Task: estimate the detailed balance with unit sticking on rev-vdW-DF2 result for MoO2(acac)2 adsorbed on Mo(321) (acac: acetylacetonate) (remark: this method missed its lab check on binding energies; some starts fell apart, so it may be short-lived).
Answer: log10 k_des(200 °C) in s⁻¹ -50.9, log10 k_des(300 °C) in s⁻¹ -38.3 and log10 k_des(400 °C) in s⁻¹ -29.4

Task: estimate the DD-PBE0 result for N-doped amorphous Ga-Zn-O (one N_O, Ga:Zn = 1:5) (former O site (4 × Zn, originally 1.90, 1.95, 1.99, 2.06 Å), E_F at CB edge, vs. 1/2 N2 and 1/2 O2) (remark: a learned potential made the glass; not checked against measurements, and a related check on crystals missed; a single hole may be bound too weakly; one site in one model).
Answer: E_f (q = 0) 4.61 eV

Q: What does a collision-limit estimate on CCSD(T)//PBE0-D3(BJ) give for the gas-phase reaction CoCp(C2Me2)(CO) → CoCp(C2Me2) + CO (C2Me2: 2-butyne) (remark: not checked against measurements; a ground state's spin is unsure)?
A: The upper-limit estimate of log10(k_∞ / s⁻¹) at T = 200 °C is 5.7, the upper-limit estimate of log10(k_∞ / s⁻¹) at T = 300 °C is 7.9 and the upper-limit estimate of log10(k_∞ / s⁻¹) at T = 400 °C is 9.5.

Task: estimate the DFT-r2SCAN result for an In atom (bonded to 5 O and 1 H; to 6 O without the defect; 2.02 Å from the defect) at an O vacancy holding one H (charge -1; as H on metal; the missing O was bonded to 2 In and 1 Ga; nearest metals Zn at 1.5 Å, In at 1.9 Å, Zn at 2.1 Å, Zn at 2.6 Å and Ga at 3.0 Å) in a-InGaZnO4 model prepared by cooling at 270 K/ps (remark: such values missed their lab check, which had only other elements; a learned potential made the glass; metals trap two of the electrons, and in HSE06 such forms are almost never as stable as charge +1; includes a lasting rearrangement of the glass).
Answer: indium-115 quadrupolar coupling C_Q 190 MHz and quadrupolar asymmetry 0.71

Q: What does r2SCAN+rVV10 give for the reaction Si-Si + H2O → Si-OH + H-Si of one molecule with one Si-Si bond in amorphous Si44O66 cell representing SiOₓ at x = 1.5 (at one 2.41 Å bond picked for a low transition state, with the attacked Si bonded to 2 O and 2 Si, and the leaving Si to 4 Si at angles of 97°, 118° and 121° to the bond, before the molecule comes) (remark: the glass is a bond-switching model)?
A: The atoms-in-molecules (AIM) charge on the Si undergoing attack is 1.77 e and the net Bader charge on the departing Si is 0.24 e.

Task: estimate the r2SCAN molecular dynamics result for one impact of a neutral 42 eV Ar atom on graphite(0001) (incident along the normal, on a line that passes 0.08 Å from C at the top and 1.36 Å from C at the top, slab at 0 K, depths below the host's highest atom, negative above it) (remark: one trajectory, not a mean).
Answer: ΔE_pot at 50 fs 28.89 eV, ΔE_pot at 83 fs 18.61 eV, ΔE_pot at 96.4 fs 20.65 eV, ΔE_pot at 107.9 fs 21.08 eV, ΔE_pot at 118.8 fs 17.58 eV and ΔE_pot at 130.6 fs 18.98 eV

Task: estimate the r2SCAN+rVV10 result for an As dangling bond (back-bonded to two Ga) near the Al2O3/As-terminated GaAs(001) interface (0.7 Å into the GaAs from interface 1, the upper As-terminated (001) face of GaAs against Al2O3, total charge 0, reaction: among the atoms of As• + HF, a step that breaks As-As, O-Al and F-H and forms As-H, As-As and Al-F) (remark: one path at one site in one model; a more direct path may be much lower; may include a change elsewhere in the stack; not checked against measurements).
Answer: apparent reaction barrier measured from the isolated neutral dangling bond and gaseous HF -0.16 eV

Q: What does HSE06 on r2SCAN geometries give for an In atom (bonded to 5 O and 1 H; to 6 O without the defect; 2.03 Å from the defect) at interstitial H (charge -1; as H on metal; nearest metals In at 2.0 Å, In at 2.0 Å, In at 2.8 Å, In at 2.9 Å and In at 3.0 Å) in a-InGaZnO (In:Ga:Zn = 3:1:1) (remark: such values missed their lab check, which had only other elements; a learned potential made the glass; usually not the lowest form at this charge; includes a lasting rearrangement of the glass)?
A: The indium-115 quadrupolar coupling C_Q is -177 MHz.